Computed values

the W/o-Hf0.5Zr0.5O2/W stack in short circuit ((001)-oriented Pca2_1 film, (110)-oriented metal) (8 cation planes thick, ordered alloy, bcc W strained to fit the film, abrupt single-domain model, polarization counted from cubic fluorite, with V in place of all the outermost cations and 1/2 O added for each outermost cation at its top interface) was studied in PBEsol on r2SCAN+rVV10 geometries (remark: not checked against measurements; sensitive to spin; such voltages were far off in lab checks, mostly with the wrong sign), where its built-in voltage (top electron barrier minus bottom, at zero displacement field) equals 0.39 V.